Computed values

Formula	Space group	System	Functional	Average electron effective mass [m₀]
Ba2TiSnO6	Amm2, #38	uniaxial [100] strain of +0.8%	PBEsol	0.39